Formula, Space group, System, Theory, Remark, ²⁹Si principal hyperfine coupling constant (smallest in magnitude) [MHz], Median-magnitude eigenvalue of A(²⁹Si) [MHz], ²⁹Si HF tensor principal value Aii (largest in magnitude) [MHz]
silicon (Si), -, "nearest-neighbor Bi_{Si}–V_{Si} pair, charge -1, spin 1, about C3v symmetry, nucleus: Si with 4 Si at 2.36 Å, 3.91 Å from the atom with the most spin, mean of 3 alike", HSE06, the isotropic part lacks core polarization, -7.04, -7.21, -11.4
4H-silicon carbide, P6_3mc, "nearest-neighbor Si_{C}–Ti_{Si} pair, 4H polytype, charge +1, spin 1/2, on the quasi-cubic site of C and the quasi-cubic site of Si, about C3v symmetry, nucleus: Si with 3 Si at 2.19 to 2.20 Å and 1 Ti at 2.49 Å, part of the defect and with the most spin", HSE06, the isotropic part lacks core polarization, -72.3, -72.3, -229